Simulation summary

r2SCAN+rVV10 predicts that Ca(NH2SO3)2·4H2O (C2/c, no. 15) has a stiffness coefficient c46 of -0.9 GPa.
DFT-r2SCAN gives GaNi6Rh (C2/m, no. 12) an average net Bader charge per Ni atom of -0.02 e, an average net Bader charge per Rh atom of -0.30 e and an average net Bader charge per Ga atom of 0.41 e.
DFT-r2SCAN gives FePd5Pt6 (Cmmm, no. 65) a net magnetic moment μ of 0.6 μ_B/atom.
DFT-r2SCAN gives In3La2Ru2 (P-1, no. 2) a minimum lanthanum–ruthenium bond distance d_min of 2.51 Å and a minimum ruthenium–indium bond distance d_min of 2.74 Å.
DFT-r2SCAN predicts that Mg2SrY (P4/mmm, no. 123) has a bare intraband plasma frequency ħω_p of 3.40 eV, a minimum unscreened ħω_p over polarizations of 3.13 eV, a lowest bulk plasmon energy of 10.24 eV, a localised surface plasmon Q factor (−ε_1/ε_2) for 633 nm light of 0.29, a solar absorptance α_s (opaque) of 42 % and a visible light transmittance of a 10 nm film of 40 %.
DFT-r2SCAN predicts that Ca3Si4 (P63/m, no. 176) has an in-plane (ab) electron effective mass of 1.9 m0 and an electron effective mass along c of 4.2 m0.
r2SCAN+U predicts that Mg5O6V (C2/m, no. 12) has a computed VBM–CBM gap of 2.6 eV.
DFT-r2SCAN predicts that GeKNaO3 (Pna21, no. 33) has a stiffness coefficient c11 of 70.5 GPa, a stiffness coefficient c12 of 35.4 GPa, a stiffness coefficient c13 of 34.3 GPa, a stiffness coefficient c22 of 114 GPa, a stiffness coefficient c23 of 30.9 GPa and a stiffness coefficient c33 of 75.7 GPa.
DFT-r2SCAN gives GaIr2Mg (P4/mmm, no. 123) a C_abs/V of a small sphere in water (400–700 nm) of 18 μm²/μm³ and a C_abs/V of a small sphere in water (700–1350 nm) of 9.5 μm²/μm³.
r2SCAN+U gives GaMnO6Ta (P42nm, no. 102) a number of electrons in occupied 3d states per Mn atom of 4.7, a DOS-weighted average of E − E_VBM over occupied Mn 3d states of -4.26 eV, a number of electrons in occupied 4s states per Ga atom of 0.5, a DOS-weighted average of E − E_VBM over occupied Ga 4s states of -6.40 eV, a number of electrons in occupied 4p states per Ga atom of 0.7 and a DOS-weighted average of E − E_VBM over occupied Ga 4p states of -4.44 eV.
DFT-r2SCAN predicts that Cu2GdNbO8Sr2 (I4/mcm, no. 140) has an energy above the ground-state hull of 2 meV per atom, an energy of cohesion of 5.79 eV/atom and a ρ of 6.52 g/cm3.
r2SCAN+U gives Cr2GaO6Sc (R3, no. 146) a net magnetic moment μ of 0.6 μ_B/atom.